Simulation summary

Compound; Space group; System; Functional; Remark; Result
rutile TiO2 with 2 Y for Ti and 1 W for Ti in 16 formula units; -; lowest arrangement found, stress-free, space group P1, the ideal rutile cell's axes a ≤ b, single domain at 0 K and fixed strain; GGA-PBEsol; "the same calculation in r2SCAN+rVV10 missed its lab check; the rutile cell can't hold a distortion that may lower it; the cell is polar, so this may be a frozen ferroelectric's response; undoped rutile TiO2 comes out much too soft"; "effective k value along b over ±1 MV/cm 170; b-axis induced polarization at E = 1 MV/cm (stiffer bias polarity) 11.61 μC cm⁻²; ESD at 1 MV/cm along b (stiffer bias polarity) 5.62 J/cm³; induced polarisation along the b axis at 1 MV/cm (softer polarity) 18.26 μC cm⁻²; b-axis energy storage density (ESD) at 1 MV/cm in the softer sense 9.37 J/cm³"
hydroxylated α-Al2O3(0001) with a bridging OH density of 15.3 nm⁻²; -; "band of the symmetric Al-O stretch of OH bonded to two Al and Ru (mixed with the Al-O stretch of O bonded to two Al and Ru; one mode per cell) at the reacting site after the step O-H* + RuCp2 → O-Ru(C5H5)* + CpH, cell area 1.4 nm²"; GGA-PBEsol; "such values missed their lab check in r2SCAN+rVV10; the product may have lower forms; less sure, as it couples to atoms that were held"; harmonic vibrational frequency 624 1/cm
tetragonal P4mm PbZr0.5Ti0.5O3(001) ferroelectric capacitor with Ir(001) electrodes under short-circuit boundary conditions; -; 16 cation planes thick, ending in (Zr,Ti)O2 below and PbO above, ordered alloy, fcc Ir strained to fit the film, abrupt single-domain model, polarized away from the top interface, planes counted from the interface that the polarization points away from; r²SCAN+rVV10; not checked against measurements; "average cation charge from Bader analysis in cation layer 7 1.40 e; average cation charge from Bader analysis in cation layer 8 2.46 e; average cation charge from Bader analysis in cation layer 9 1.40 e; average cation charge from Bader analysis in cation layer 10 2.46 e; average cation charge from Bader analysis in cation layer 11 1.40 e; average cation charge from Bader analysis in cation layer 12 2.46 e"
N diffusion in bulk fcc Ag; -; -; GGA-PBEsol; the same calculation in r2SCAN missed its lab check; Em of interstitial N 0.66 eV
h-BN; P63/mmc; Be on B's site next to O on N's site, at the measured lattice, charge 0, atom: O with 2 B at 1.44 Å and 1 Be at 1.58 Å, part of the defect; PBEsol ΔSCF on r²SCAN geometries; such values missed their lab check; ΔEB(O 1s) relative to O_N (q = +1) -1.98 eV
3C-SiC; F-43m; Au on Si's site, 3C polytype, charge -2, spin 1/2, about Cs symmetry, nucleus: C with 3 Si at 1.82 to 1.84 Å and 1 Au at 2.14 Å, with the most spin; HSE06 hybrid DFT; -; "¹³C hyperfine A-tensor eigenvalue closest to zero 9.35 MHz; intermediate-magnitude principal value of the ¹³C hyperfine tensor 9.47 MHz; A(¹³C) principal value (largest in magnitude) 97.4 MHz; core spin-polarisation contribution to the ¹³C Fermi contact term -34.3 MHz"
Nb1 Si2; P6222; Mg_Nb defect; optB86b-vdW on r²SCAN geometries; not checked against measurements; Mg impurity formation energy, referenced to bulk Mg and bulk Nb 2.72 eV
bond scission of adsorbed Al(CH2CHCH2)Cl2 that gives AlCl2* and CH2CHCH2* on the Al-terminated (100) surface of NiAl; -; -; harmonic transition-state theory on rev-vdW-DF2; this method missed its lab check on barriers; "log10 of the forward rate constant in s⁻¹ at 200 °C 11.4; log10 of the forward rate constant in s⁻¹ at 300 °C 11.6; log10 of the forward rate constant in s⁻¹ at 400 °C 11.8; log10 of the reverse rate constant in s⁻¹ at 300 °C, per site at unit coverages 8.0; log10 of the reaction probability per incident gas molecule at 300 °C 0.0"
anatase TiO2; I41/amd; (N_O–N_O) defect complex, charge +2, Ci but nearly C2h symmetry, local vibrational mode: the only one, mainly a stretch of N-N; HSE06 at r²SCAN's lattice; its lab check passed, but had no case like this; harmonic frequency 1636 1/cm
amorphous In-Ga-Zn-O (In:Ga:Zn = 10:1:1); -; "O atom (bonded to 4 In; 2.72 Å from the defect) at an O vacancy holding one H (charge -1; as H on metal; the missing O was bonded to 4 In; nearest metals In at 2.0 Å, In at 2.5 Å, In at 2.5 Å, Ga at 2.7 Å and In at 3.2 Å)"; r2SCAN meta-GGA; "such values missed their lab check; a learned potential made the glass; it may ionize in a larger cell; metals trap two of the electrons, and in HSE06 such forms are almost never as stable as charge +1; includes a lasting rearrangement of the glass"; "oxygen-17 quadrupolar coupling C_Q -3.60 MHz; ηQ 0.87"
amorphous Ga-Zn oxide (Ga:Zn = 5:1); -; "nearest metal to an H on metal at an O vacancy holding one H (charge -1; with two electrons trapped on metals)"; r²SCAN ΔSCF; "not checked against measurements; a learned potential made the glass; some sites include a lasting rearrangement of the glass"; 1-standard-deviation spread of the Ga 2p XPS chemical shift over the 21 sites at which that atom is gallium 0.25 eV
zinc-blende CdTe; F-43m; vacancy of Cd, charge -2, atom: Cd with 4 Te at 2.78 to 2.88 Å, 4.5 Å from the defect; HSE06 ΔSCF on r²SCAN geometries; such values missed their lab check, which had only other elements; Cd 3d core-level shift relative to the perfect crystal -0.62 eV
amorphous In-Ga-Zn-O (In:Ga:Zn = 1:2:1); -; "In atom (neighbours O at 2.14, 2.15, 2.19 and 2.25 Å; H at 1.76 Å; nearest metal Ga at 3.22 Å; 1.76 Å from the defect) at an O vacancy holding one H (charge -1; as H on metal; the missing O was bonded to 1 In, 1 Ga and 1 Zn; nearest metals Zn at 1.7 Å, Ga at 1.9 Å, In at 2.6 Å, Ga at 3.0 Å and Ga at 3.4 Å)"; r²SCAN ΔSCF; "not checked against measurements; a learned potential made the glass; it may ionize in a larger cell; metals trap two of the electrons, and in HSE06 such forms are almost never as stable as charge +1; without the cell's charged background, about 0.2 eV higher per unit of positive charge"; In 3d core-level binding energy shift relative to the In average in the defect-free film -0.13 eV
H-substituted cubic SrTiO3 (Pm-3m) ([H] = 1.0×10²¹ cm⁻³, 2.08% of O sites); -; periodically repeated neutral dopants, lattice constants fixed at the undoped r2SCAN values, no SOC; LAK on r²SCAN geometries; not checked against measurements; "Fermi level relative to the conduction band minimum in the rigid-band model of the undoped host with the same number of electrons 0.147 eV; rigid-band density of states at the Fermi level of the undoped host at the same electron concentration 1.3e+22 per eV per cm³"
Hf1 O4 Zr1; Pc; (C_O–La_Zr) defect complex, polar orthorhombic phase, Hf and Zr in alternate (001) planes, charge 0, spin 1/2, on the O site with 1 Hf and 2 Zr at a mean 2.11 Å, about C1 symmetry, nucleus: Hf with 6 O at 1.99 to 2.28 Å and 1 C at 2.16 Å, 2.16 Å from the atom with the most spin; PBEsol on HSE06 geometries; -; site spin magnetisation (Voronoi-cell integration) -0.001 electrons
an extra Fe atom in fluorosilicate glass (SiOF) with 7% F; -; charge +3, Fermi level at mid-gap, mean over cells' lowest sites; r2SCAN meta-GGA; "not checked against measurements; the glass is a bond-switching model"; "solution energy with bulk iron as the reference state 8.40 eV; solution energy relative to a free Fe atom 3.78 eV"
shorted metal-ferroelectric-metal structure of Pca2_1 Hf0.5Zr0.5O2(001) with W(110) as top and bottom electrodes; -; 8 cation planes thick, ordered alloy, bcc W strained to fit the film, abrupt single-domain model, polarization counted from cubic fluorite, with Mo in place of all the outermost cations and 1 O added for each outermost cation at its top interface, polarized toward the top interface; RPBE on r²SCAN+rVV10 geometries; not checked against measurements; top-contact Schottky barrier for electrons minus that of the stoichiometric contact 0.17 eV
SiO2/Si3N4; -; "N dangling bond (backed by two Si) with Se in place of the N (charge -2; 3.7 Å into the amorphous Si3N4 from the interface; nearest its centre are Se at 0.0 Å, Si at 2.4 Å and Si at 2.4 Å) in a stack"; PBEsol on HSE06 geometries; "atoms' shifts narrowly missed their lab check; one small model of the interface; atoms move off their sites"; "initial-state N 1s BE with the defect minus that without it, for one atom 3.3 Å from the defect center -1.44 eV; initial-state N 1s BE with the defect minus that without it, for one atom 3.4 Å from the defect center -1.40 eV; defect-induced N 1s BE shift without final-state effects (one atom 3.6 Å from the defect center, 3rd highest signed value of the 3 site types there) -1.15 eV; defect-induced N 1s XPS binding energy shift in the initial-state approximation for an atom located 3.6 Å from the center of the defect, ranked 2nd of the 3 types there in descending order of value -0.88 eV; initial-state N 1s core-level shift (CLS) in binding energy due to the defect for a single atom at 3.6 Å from its centre (highest in value of 3 inequivalent sites there) -0.79 eV; defect-induced Si 2p XPS binding energy shift in the initial-state approximation for the one atom of the lower-valued of 2 types located 3.8 Å from the center of the defect -1.29 eV"
bare rutile SnO2(110); -; ordered monolayer of the carboxylic acid C19H38O2 (R-COOH → RCOO* + H*, R = octadecyl, H* on a surface anion), molecular coverage 2.33 nm⁻², 1 per periodic cell; r²SCAN+rVV10 on rev-vdW-DF2 geometries; "not checked against measurements; sensitive to the slab's thickness"; SAM formation energy per molecule vs the unfunctionalized surface and gas-phase precursor (negative if exothermic) -4.29 eV
InF3(01-12); -; ligand transfer F* + Ga(CH3)3 → CH3* + GaF(CH3)2, which hands CH3 to a top In atom (originally bonded to 6 F), 1.17 nm² cell; RPBE//r²SCAN+rVV10; "r2SCAN+rVV10 missed its lab check on barriers; a higher saddle may lie on the way; the barrier may be largely the molecule's release from another site; the saddle may be that of another motion"; "ΔETS (relative to the separated reactants) 0.30 eV; Ea,rev (from the adsorbed products) 0.51 eV"
Si on C's site near the interface of SiO2 on 4H-SiC(11-20); -; 2.0 Å into the 4H-SiC from interface 1, at a site bonded to 4 Si; HSE06 hybrid DFT; one site in one model; "net magnetic moment (spin only) in charge state +2 0.00 Bohr magnetons; distance from the Si atom to its nearest bonded neighbor, C, in the +2 charge state 1.903 Å; IAO charge of the Si atom, charge state +2 0.30 e"
shorted HfO2-based FeCAP (Pca21 phase, (001) orientation) with WSi2(001) electrodes terminated by silicon; -; 8 cation planes thick, tetragonal WSi2 strained to fit the film, abrupt single-domain model, polarization counted from cubic fluorite, polarized from bottom to top, with one O moved from the film's outermost layer into the electrode at the top interface, one per 52 Å², neutral cell, planes counted from the interface that the polarization points away from; r²SCAN+rVV10; not checked against measurements; "shift of the local bands in cation layer 7 caused by the defect, measured from the Fermi energy -0.72 eV; shift of the local bands in cation layer 8 caused by the defect, measured from the Fermi energy -0.44 eV"
GeSe in the amorphous state; -; reaction Ge-Se + HCl → Ge-Cl + H-Se of one molecule with one Ge-Se bond, for cleavage of one representative 2.4 Å bond between the attacked Ge, bound to 2 Se and 2 Ge, and the leaving Se, bridging 2 Ge at 96°; transition-state theory on r²SCAN+rVV10; "not checked against measurements; a learned potential made the glass; other bonds change too; may be several orders of magnitude too high; the highest of 2 saddles; rough, as the saddle's unstable mode wasn't resolved; the attacked bond doesn't fully break; no tunnelling or back reaction"; "log10 of the first-order rate constant in s⁻¹ at 25 °C for a molecule adjacent to the bond -7.1; log₁₀ of the pseudo-first-order rate constant per bond in s⁻¹, in equilibrium with gas at 1 bar and 25 °C -15.5"
the aqueous cleavage of the Si-Si bond of Si(OH)F-Si on an edge of a ten-atom cage cut from silicon and capped with H, as on a (100) face (a cluster model of silicon) by HF with H3O⁺; -; 3 further explicit waters, etchant at 1 mol/L, its parts already together, associative path; B3LYP-D4/C-PCM; this method missed its lab check; rise in G at 25 °C evaluated between the same two points as the ωB97M-V barrier 111.6 kJ/mol